{"formula": "dissociative (e,2e) reaction of gas-phase SiH(NH2) leading to neutral Si(NH2) and the H⁺ ion", "xc": "CCSD(T)//ωB97X-D3(BJ)", "remark": "not checked against measurements", "thermochemical threshold energy at 0 K [eV]": 16.80}
{"formula": "gas-phase DEA channel AlH(NiPr2) + e⁻ → AlH + NiPr2⁻", "xc": "B2GP-PLYP-D3(BJ)//ωB97X-D3(BJ)", "remark": "not checked against measurements", "thermochemical threshold energy at 0 K [eV]": 1.75}